Calculated properties

* Zr10Al3As3 (space group P-62m): DFT (PBEsol) electronic density of states near the Fermi level (within about 0.4 eV) 0.587 states/eV per atom
* Hf2ZrTaO8 (space group Pmm2), biaxially strained by -0.5% in the (001) plane: DFT (PBE) (remark: doubtful) electronic density of states near the Fermi level (within about 0.4 eV) 0.298 states/eV per atom
* Ti8Si7Ge (space group P2/m): AM05 electronic density of states near the Fermi level (within about 0.4 eV) 0.617 states/eV per atom
* TiTa2Nb3N6 (space group P3m1), biaxially strained by -1.6% in the (0001) plane: DFT (r2SCAN) electronic density of states near the Fermi level (within about 0.4 eV) 0.271 states/eV per atom, energy relative to the unstrained structure 13.90 meV atom⁻¹, direction-averaged in-plane stress σip (positive for tension) -13.08 GPa
* MnFe6Co (space group I4/mmm): r²SCAN+rVV10 electronic density of states near the Fermi level (within about 0.4 eV) 0.724 states/eV per atom, spin polarization P close to the Fermi level -45.10 %, highest spin moment of any atom 3.070 μ_B
* SiWO5 (space group Amm2): DFT (PBEsol) electronic density of states near the Fermi level (within about 0.4 eV) 0.160 states/eV per atom
* WMo3N2 (space group Pmm2): DFT (r2SCAN) electronic density of states near the Fermi level (within about 0.4 eV) 0.598 states/eV per atom
* CoAgAl2 (space group P4/mmm), no spin: DFT-LDA electronic density of states near the Fermi level (within about 0.4 eV) 0.471 states/eV per atom
* HfNbO4 (space group Pmmn), +1.5% (001) biaxial strain, out-of-plane dimension fixed: DFT (PBE) (remark: doubtful: the average over energy may be far from the value at the Fermi level itself, and can even change the other way) electronic density of states near the Fermi level (within about 0.4 eV) 0.506 states/eV per atom
* alpha-Ti3C2Si: DFT (PBE) electronic density of states near the Fermi level (within about 0.4 eV) 0.305 states/eV per atom
* HfVO4 (space group P-421m), biaxially strained by -1% in the (001) plane: DFT (PBE) electronic density of states near the Fermi level (within about 0.4 eV) 0.353 states/eV per atom, spin polarization P close to the Fermi level 97.76 %, highest spin moment of any atom 1.017 μ_B
* Hf2WTiO8 (space group Pm), biaxially strained by -1.6% in the (001) plane: DFT (r2SCAN) electronic density of states near the Fermi level (within about 0.4 eV) 0.263 states/eV per atom, spin polarization P close to the Fermi level 61.89 %, highest spin moment of any atom 0.900 μ_B
* SrHfMn2Ga10 (space group Pmmm), +2.4% (001) biaxial strain, out-of-plane dimension fixed: DFT (PBEsol) electronic density of states near the Fermi level (within about 0.4 eV) 0.634 states/eV per atom
* TiNb5C3N3 (space group Cm): DFT (r2SCAN) electronic density of states near the Fermi level (within about 0.4 eV) 0.374 states/eV per atom
* WTiO4 (space group Pmmm): vdW-DF2 electronic density of states near the Fermi level (within about 0.4 eV) 0.544 states/eV per atom
* Nb7Co6 (space group R-3m), biaxially strained by -1.5% in the (0001) plane: DFT-LDA electronic density of states near the Fermi level (within about 0.4 eV) 1.134 states/eV per atom
* CrTiNbN3 (space group P-3m1), P-3m1 ordering, 33% unlike pairs: MS2 electronic density of states near the Fermi level (within about 0.4 eV) 0.338 states/eV per atom, spin polarization P close to the Fermi level -16.59 %, highest spin moment of any atom 2.491 μ_B
* Ti4SSeTe6 (space group P3m1): optB88-vdW (remark: doubtful) electronic density of states near the Fermi level (within about 0.4 eV) 0.560 states/eV per atom
* Ru6PdNiSi4 (space group Pm), -2.25% biaxial strain in the (001) plane, other dimensions held: DFT (PBE) electronic density of states near the Fermi level (within about 0.4 eV) 0.767 states/eV per atom, energy relative to the unstrained structure 22.43 meV atom⁻¹, direction-averaged in-plane stress σip (positive for tension) -12.68 GPa
* Sn4PtTe10 (space group P-3m1): DFT (r2SCAN) electronic density of states near the Fermi level (within about 0.4 eV) 0.484 states/eV per atom
* L12 MnPt3 (space group Pm-3m), spin-unpolarized: optB88-vdW electronic density of states near the Fermi level (within about 0.4 eV) 2.017 states/eV per atom, energy referenced to the solution from a ferromagnetic initial guess 1347 meV per Mn atom
* WMoN2 (space group P3m1), P3m1 ordering, 6% unlike pairs: rSCAN electronic density of states near the Fermi level (within about 0.4 eV) 0.363 states/eV per atom
* EuBi3 (space group P4/mmm), +1.5% biaxial strain in the (001) plane: WC electronic density of states near the Fermi level (within about 0.4 eV) 1.118 states/eV per atom, highest spin moment of any atom 6.745 μ_B
* Pb2Si6CGe7 (space group P3m1), external pressure of 1 GPa: DFT (r2SCAN) electronic density of states near the Fermi level (within about 0.4 eV) 0.161 states/eV per atom
* InAg7O4 (space group C2/m): DFT (PBEsol) electronic density of states near the Fermi level (within about 0.4 eV) 0.094 states/eV per atom
* HfMo2N3 (space group C2/m), -0.8% [010] uniaxial strain: DFT (PBEsol) electronic density of states near the Fermi level (within about 0.4 eV) 0.359 states/eV per atom
* Mo3CrN4 (space group C2/m), +1.5% uniaxial strain along [0001]: AM05 electronic density of states near the Fermi level (within about 0.4 eV) 0.557 states/eV per atom, highest spin moment of any atom 0.875 μ_B
* W2Re2S4TeSe3 (space group Pm), at 1.5 GPa: DFT (PBE) electronic density of states near the Fermi level (within about 0.4 eV) 0.385 states/eV per atom
* Y3ScGa2N6 (space group Pmmm): DFT-LDA electronic density of states near the Fermi level (within about 0.4 eV) 0.108 states/eV per atom
* LiAuB2C2 (space group Imm2): DFT (PBEsol) electronic density of states near the Fermi level (within about 0.4 eV) 0.136 states/eV per atom
* Ti6CN5 (space group P2/m), biaxially strained by +1.6% in the (001) plane: DFT (PBE) electronic density of states near the Fermi level (within about 0.4 eV) 0.387 states/eV per atom
* NiAs-type chromium(II) telluride (space group P63/mmc), spin-unpolarized: DFT (PBE) electronic density of states near the Fermi level (within about 0.4 eV) 1.109 states/eV per atom